Formula	Symmetry	System	Functional	Remark	Result	observed
ordered SnS₀.₅Se₀.₅	Pmc2₁, orthorhombic	2D slab, 3 ML	HSE06@PBE	doubtful	electron affinity 3.50 eV	-
rock-salt indium(II) telluride	-	(1 1 0) facet, d_slab = 20.0 Å	DFT-PBE	-	surface energy 0.30 J/m2	-
C49 titanium disilicide	Cmcm, orthorhombic	(0 0 1) facet, d_slab = 5.4 Å	PET-OMat-S (machine-learned potential)	-	surface energy 1.72 J/m2	-
Ti₄C₃	R-3m, rhombohedral	Si at the C position (6-fold site), substituted fraction x = 1/12	DFT-PBE	-	density of states within about 0.4 eV of the Fermi level 0.678 states/eV per atom	-
1T-platinum(IV) selenide	P-3m1, trigonal	P at the Se position, 16.7% P doping	r²SCAN+D3(BJ)	-	lattice constant a 3.730 Å; lattice constant c 4.887 Å; mean distance from the doped site to its 3 nearest neighbours 2.378 Å; change in volume per atom -6.238 %	-
ordered PdTeSe₀.₅S₀.₅	P3m1, trigonal	-	r²SCAN+D3(BJ)	-	density of states within about 0.4 eV of the Fermi level 0.437 states/eV per atom	-
Na₆PBi	P-6m2, hexagonal	neutral Na vacancy defect (3-fold site), 24-site supercell	AM05	doubtful: the moment doesn't fit the electron count, so bands are partly filled on this k-mesh	net spin moment of the cell 0.557 μB; largest spin moment on one atom 0.080 μB	-
rock-salt scandium mononitride	Fm-3m, cubic	(0 0 1) facet, d_slab = 9.0 Å	DFT-PBE	doubtful: so small a gap may close between the k-points	calculated band gap 0.02 eV	bulk ScN (Fm-3m): band gap 0.9 eV
CrFeAs	P4/nmm, tetragonal	-	AM05	doubtful	energy of formation -0.15 eV/atom	-
Al4P3As	Pm	neutral P interstitial, 32-atom cell	DFT-PBE	doubtful	net spin moment of the cell 0.319 μB; largest spin moment on one atom 0.046 μB	-
CoNi₆	C2/m, monoclinic	(1 0 0) facet, d_slab = 5.0 Å	DFT-PBEsol	-	surface energy 2.61 J/m2	-
Ga6N5As	P3m1	neutral N vacancy (site 2 of 5), 36-atom cell	DFT-PBEsol	-	mean outward shift of the defect site's first shell of neighbours -0.225 Å; largest shift of a host atom 0.996 Å	-
gold	Fm-3m, cubic	-	DFT-r2SCAN	-	density of states within about 0.4 eV of the Fermi level 0.289 states/eV per atom; shear modulus (Hill average) 18.65 GPa; Young's modulus (Hill average) 53.78 GPa; elastic constant C11 169.6 GPa; elastic constant C12 147.4 GPa; elastic constant C44 26.41 GPa	shear modulus 27.6 GPa (polycrystal, wire, torsional vibration), Young's modulus 79 GPa (fcc, 293 K, annealed), C11 190 GPa (fcc, 298 K), C12 162.98 GPa (single crystal, 296.5 K), C44 42 GPa (fcc, 298 K)
aluminium nitride	-	(10-10)-cut slab, around 14 angstroms thick, outermost aluminum swapped out for indium	PBE+D3	-	calculated band gap 0.75 eV	-
InGaBAl₃N₆	Cm, monoclinic	-	SCAN	doubtful: the cells may differ in a second way, such as a distortion that only some of them made, so their differences needn't come from the stated change	mean electron mass 0.28 m_e	-
Cs2GeCS	P-6m2	(11-20) surface, 5.4 Å film	DFT-PBEsol	doubtful: the cells may differ in a second way, such as a distortion that only some of them made, so their differences needn't come from the stated change	surface energy -0.38 J/m2	-